Simulation summary

Within r2SCAN+rVV10, a Hf₂Te(001) (C2/m)/AuI(001) (P4₂/ncm) stack (remark: this method failed a lab check: work of separation) is found to have a work of separation of 0.484 J m-2.
Within r2SCAN+rVV10, a LaSb(100) (Fm3̄m)/ZrO₂(100) (Pca2₁) stack is found to have a shortest interatomic distance across the interface of 2.31 Å and an interface dipole barrier of -0.507 eV.